Calculated properties

Formula  Case  Functional  Remark  Activation energy E_a, referenced to the adsorbed state [eV]  ΔE_TS (relative to the separated reactants) [eV]  E_b,rev [eV]  Overall energy barrier (largest energy rise from any state to any later state) [eV]
Ge(111), with one H on each top Ge atom  etch step (*Ge)3Ge(CH3) + HCl(g) → (*Ge)2GeCl(CH3) + *GeH (HCl breaking the Ge-Ge back bond), 1.25 nm² cell  rev-vdW-DF2//r2SCAN+rVV10  r2SCAN+rVV10 missed its lab check on barriers; a lower path may exist  1.65  1.49  1.02  1.65